AlHfNi$_6$ (P-6m2) was studied in HSE12, where its calculated E$_{gap}$ equals 0.00 eV.

Within r2SCAN, CdO$_4$Zn$_3$ (P-4m2) is found to have a harmonic mean of the directional hole effective masses of 0.388 m0.

Within HSE06, AlAu$_2$BaZn (I-4m2) is found to have a calculated E$_{gap}$ of 0.00 eV.

Within Stillinger-Weber (force field), CdHg$_2$S$_3$ (Cc) (remark: without LO-TO splitting) is found to have a maximum zone-center phonon frequency (no LO-TO splitting) of 362 cm-1.

PtRuW$_2$ (P4/mmm) was studied in PBEsol, where its calculated E$_{gap}$ equals 0.00 eV.

Mo$_2$NZr (P4/nmm) (on the lattice of ZrNb2N) was studied in PBEsol (remark: without LO-TO splitting), where its maximum zone-center phonon frequency (no LO-TO splitting) equals 480 cm-1.

As4S3O (P1) was studied in r2SCAN+D3(BJ), where its harmonic mean of the directional hole effective masses equals 0.773 m0, its VRH shear modulus G equals 14.40 GPa, its Young's modulus (Voigt–Reuss–Hill average) equals 35.45 GPa, its frequency of the highest optical mode at Γ in the computed cell equals 532.8 cm-1 and its ν$_{VRH}$ equals 0.231.

Within HSE06, Al$_3$InSb$_4$ (Amm2) is found to have a calculated minimum direct band gap of 1.458 eV.

Within r2SCAN+D3(BJ)-ATM, TaIr3Al2 (P4/mmm) is found to have a N(E) within ~0.4 eV of E$_F$ of 0.277 states/eV per atom.

Within WC, AlCTaZr (P-6m2) (remark: doubtful: it includes the strain energy of another functional's geometry) is found to have a heat of formation of -0.66 eV per atom.

Within r2SCANh, Cd3HgSTe3 (Pm) (at 6 GPa) is found to have a calculated E$_{gap}$ of 1.25 eV.

Within LDA, InAl2NP2 (I-4m2) (+1.5% shear strain between [100] and [001]) is found to have a calculated minimum direct band gap of 0.189 eV.

Within HSE06, BaBO3 (P1) (at 3 GPa) is found to have a mean atomic volume of 14.6 Å^3/atom.

Within r2SCAN+rVV10, AuCu$_2$Ir (R3m) is found to have a heat of formation of 0.16 eV per atom.

Cr$_4$TiV (F-43m) (on the lattice of TiTaCr4) was studied in PBEsol, where its N(E) within ~0.2 eV of E$_F$ equals 0.756 states/eV per atom.

Mo$_4$Nb (P-1) was studied in BEEF-vdW, where its N(E) within ~0.4 eV of E$_F$ equals 0.558 states/eV per atom.

In$_2$Sc$_3$Te$_6$Tl (C2/m) was studied in r2SCAN, where its mean atomic volume equals 31.2 Å^3/atom.

Bi$_4$S$_7$Sn (P-3m1) (-2.4% uniaxial strain along [11-20]) was studied in PBE0, where its calculated minimum direct band gap equals 1.671 eV.

Within LDA, Ag$_2$SnZn (Cmmm) is found to have a N(E) within ~0.2 eV of E$_F$ of 0.319 states/eV per atom.

Within r2SCAN+rVV10, Co$_3$V$_2$ (I4/mmm) (remark: doubtful: it includes the strain energy of another functional's geometry) is found to have a heat of formation of -0.04 eV per atom.

Within PET-OMAD-S (machine-learned potential), AgPS (Pnma) (+1.2% biaxial strain in the (001) plane) is found to have a mean atomic volume of 20.2 Å^3/atom.

Within PBEsol, Cd$_2$MgS$_4$Zn (P-42m) is found to have a lowest zone-center optical phonon frequency (negative if imaginary) of 54.04 cm-1, a relative permittivity ε$_r$ (electronic contribution, averaged over directions) of 5.636, a mean κ$_{lat}$ (T = 300 K) of 10.47 W/(m·K), an in-plane (⊥ c) lattice thermal conductivity at 300 K of 10.98 W/(m·K), a κ$_L$ along the c axis at 300 K of 9.471 W/(m·K) and a directionally averaged lattice thermal conductivity at 300 K without isotope scattering of 10.97 W/(m·K).

Within LDA, SrAl2P2 (P63/mmc) (remark: doubtful: the gap is so narrow that the bands may be crossed or inverted) is found to have a calculated minimum direct band gap of 1.203 eV.

NbW$_3$ (Immm) (at 4 GPa) was studied in HSE06 (remark: without LO-TO splitting), where its maximum zone-center phonon frequency (no LO-TO splitting) equals 276 cm-1.